single Br atom adsorbed on an a-HfO2 slab bearing 6.7 OH per square nanometre, surface coverage 0.84 /nm² by rev-vdW-DF2//r2SCAN+rVV10 (remark: not checked against measurements; the gap nearly closes, so it's sensitive to the cell and method; one small patch, and a learned potential made the glass) → adsorbate binding energy Eb (more negative = stronger binding) -1.00 eV, adsorption energy referenced to half a gas-phase Br2 molecule 0.24 eV